First-principles data

HSE06 predicts that a C dangling bond (backed by three Si, a C adatom over a second-layer C) near the interface of nitrided SiO2 on the polar faces of 4H-SiC (0.4 Å into the amorphous SiO2 from interface 1, the Si face, (0001), of 4H-SiC against nitrided SiO2) (remark: one site in one model; one charge is only metastable; this method missed its lab check) has an ε_vert(-1 → 0) − E_VBM of 4H-SiC of 2.28 eV, a lattice relaxation energy following the vertical -1 → 0 transition of 0.91 eV and an offset ΔQ of the potential energy minima in the configuration coordinate diagram, 0/-1 of 2.1 amu^½ Å.